First-principles data

LaPt2SnSi (P4/nmm) / DFT-r2SCAN / cell volume per atom: 20.3 Å³/atom
CaNiSi (C2/m) / DFT-r2SCAN / cell volume per atom: 18.8 Å³/atom
Y4CO3 (P2/c) / DFT-r2SCAN / lightness (L*): 70 / CIE a*: 37 / yellowness (b*): 47 / metric chroma C*ab: 60
SrB2Br8 (C2/c) / r2SCAN+rVV10 / E_f: -1.04 eV per atom
NiRh2Te2 (Ibam) / DFT-r2SCAN / hyperbolic window width: 0.00 eV / interband ε2 averaged over 800–2500 nm: 39
Zn2Fe2OTe3 (P-4m2) / DFT-r2SCAN / second-order elastic constant C11: 88.1 GPa / second-order elastic constant C12: 35.7 GPa / second-order elastic constant C13: 50.1 GPa / second-order elastic constant C33: 85.2 GPa / second-order elastic constant C44: 23.3 GPa / second-order elastic constant C66: 15.8 GPa
Ti2MoGe2 (P4/mbm) / DFT-r2SCAN / cell volume per atom: 15.6 Å³/atom
Zr2Co2Zn (Immm) / DFT-r2SCAN / bulk modulus: 141 GPa
RbGaBr4 (Pnma) / r2SCAN+rVV10 / computed Eg^dir: 3.93 eV
CaGe (Cmcm) / DFT-r2SCAN / real part of the dielectric function at 633 nm: 15 / imaginary dielectric function ε2(633 nm): 12
BiAs3 (R-3m) / r2SCAN+rVV10 / lightness (L*): 76 / CIE a*: 0.00 / yellowness (b*): -1 / metric chroma C*ab: 1
YAu2(SO4)4 (C2/m) / r2SCAN shifted to the HSE06 gap / long-wavelength index of refraction: 1.83 / high-frequency dielectric constant: 3.33 / refractive index at 589 nm: 1.97 / birefringence Δn at long wavelengths: 0.214 / refractive-index anisotropy at 589 nm: 0.443 / direct absorption onset at α = 1 μm⁻¹: 2.10 eV
ThRuAl (Pnma) / DFT-r2SCAN / 450 nm reflectance: 57 % / 550 nm reflectance: 56 % / 633 nm reflectance: 58 % / 650 nm reflectance: 59 %
Pr6Fe13Hg (I4/mcm) / DFT-r2SCAN / shortest Fe–Fe bond length: 2.44 Å / first-neighbor distance r(Pr–Fe): 3.08 Å / first-neighbor distance r(Pr–Hg): 3.36 Å
Y2Ni3AgSi4 (P-4m2) / DFT-r2SCAN / E_f: -0.73 eV per atom
KPbTbCl6 (P-31c) / r2SCAN+rVV10 / me* in the ab plane: 2.7 m₀ / conduction-band effective mass along c: 3.5 m₀